[r²SCAN+rVV10] amorphous SiO2 with 4.1 OH per nm², HfCl4 adsorbed on a full inhibitor layer of 1,2,4-triazole (bound by triazole + OH* → C2H2N3* + H2O; 3.4 per nm²), 1.45 nm² cell (remark: not checked against measurements; one patch of a glass that a learned potential made; the slab has a lower form): molecular adsorption energy (negative if bound) = -1.59 eV